Simulation summary

the gas-phase dissociative ionization e⁻ + RuCl(CO)3 → RuCl(CO)2 + CO⁺ + 2 e⁻ was studied in PBE0-D3(BJ)//ωB97X-D3(BJ) (remark: not checked against measurements), where its thermochemical threshold energy at 0 K equals 15.25 eV.

Within r²SCAN-D4//ωB97X-D3(BJ), the gas-phase dissociative ionization e⁻ + Mo(allyl)2 → Mo(allyl) + allyl⁺ + 2 e⁻ (remark: not checked against measurements; a ground state's spin is unsure) is found to have a thermochemical threshold energy at 0 K of 11.34 eV.

the gas-phase ion-pair formation e⁻ + SnEtCl2 → SnEtCl⁺ + Cl⁻ + e⁻ was studied in B2GP-PLYP-D3(BJ)//ωB97X-D3(BJ) (remark: not checked against measurements), where its thermochemical threshold energy at 0 K equals 7.13 eV.

Within r²SCAN-D4//ωB97X-D3(BJ), the gas-phase ion-pair formation e⁻ + SeO2Cl2 → SeOCl2⁺ + O⁻ + e⁻ (remark: not checked against measurements) is found to have a thermochemical threshold energy at 0 K of 11.57 eV.